Calculated properties

CuHf4RhTi3Zr3 (R3m, #160) | PET-OMAD-S (machine-learned potential) (remark: doubtful: the cell and its end members may not have kept one structure) | excess enthalpy over a mechanical mixture of R-3m Hf4Zr3Ti3Rh2 and R-3m Hf4Zr3Ti3Cu2: -2.211 meV/atom